Calculated properties

Ba3RuO5 (No. 58) (treated as non-magnetic) was studied in r²SCAN, where its heat of formation equals -2.38 eV per atom.
Ba3FeWN5 (Pnma) was studied in r²SCAN, where its net magnetization equals 0.00 μB/atom.